Formula & Symmetry & Functional & Remark & Result \\
\hline
Ca$_{3}$Pm$_{2}$UN$_{6}$ & C2/m, No. 12 & hybrid DFT (HSE06) & 4f levels left out & calculated least direct gap 2.56 eV; calculated band gap with spin-orbit coupling 2.33 eV; calculated least direct gap with spin-orbit coupling 2.48 eV \\
Gd[B(OH)$_{4}$](SO$_{4}$)·2H$_{2}$O & P2$_{1}$/m, No. 11 & hybrid DFT (HSE06) & - & calculated least direct gap 7.57 eV \\
LaUPu$_{2}$O$_{8}$ & Pmmm, No. 47 & hybrid DFT (HSE06) & - & calculated least direct gap 1.64 eV \\
Na$_{2}$Ti$_{2}$As$_{2}$O & I4/mmm, No. 139 & hybrid DFT (HSE06) & - & calculated least direct gap 0.49 eV \\